When monoclinic NaSrPS4 (space group P2_1/m) is calculated with r²SCAN+rVV10, the energy spacing of the two uppermost valence bands is 0.12 eV.
We ran r²SCAN+rVV10 on C8H20ClLiO8 (space group C2/c) and found that its energy spacing of the two uppermost valence bands is 0.00 eV.
When rhombohedral ordered MgTe0.75Se0.25 (space group R3m) is calculated with r²SCAN+rVV10, the energy spacing of the two uppermost valence bands is 0.00 eV.
We ran DFT (r2SCAN) on orthorhombic Rb2AgBrF8 (space group Immm) and found that its energy spacing of the two uppermost valence bands is 0.95 eV.
We ran DFT (r2SCAN) on monoclinic SrMgBe2F8 (space group C2/m) and found that its energy spacing of the two uppermost valence bands is 0.34 eV.
When cubic Ag3PS4 (silver thiophosphate) (space group P-43n) is calculated with DFT (r2SCAN), the energy spacing of the two uppermost valence bands is 0.00 eV.
We ran DFT (r2SCAN) on tetragonal Zn4AsNI2 (space group I-4) and found that its energy spacing of the two uppermost valence bands is 0.00 eV.
We ran r²SCAN+rVV10 on monoclinic K2Tl2HgBr6 (space group C2/m) and found that its energy spacing of the two uppermost valence bands is 0.30 eV.
When triclinic C20H38N2O8 (space group P-1) is calculated with r²SCAN+rVV10, the energy spacing of the two uppermost valence bands is 0.04 eV.
When tetragonal Cu2CrSe4 (space group P-42m) is calculated with r²SCAN+rVV10, the energy spacing of the two uppermost valence bands is 0.07 eV.
When Pm2ScRhO6 (space group P21/c) is calculated with DFT (r2SCAN), the energy spacing of the two uppermost valence bands is 0.00 eV.
We ran DFT (r2SCAN) on triclinic Rb2UO2Cl4·2H2O (space group P-1) and found that its energy spacing of the two uppermost valence bands is 0.10 eV.